According to harmonic phonons in HSE06 (as a correction to r2SCAN's), Li₂PdO₃ [C2/m] has an average vibrational frequency calculated with the HSE06 hybrid functional of 385 cm-1, an E_ZPE from HSE06 phonons of 71.6 meV per atom, a lowest phonon frequency at cell-doubling wavevectors (HSE06, negative if imaginary) of 69 cm-1, a highest phonon wavenumber from the HSE06 hybrid functional of 676 cm-1, a HSE06 rms displacement of Li along one axis at 0 K of 0.0912 Å and a HSE06 mean force constant of Li of 46.4 N/m.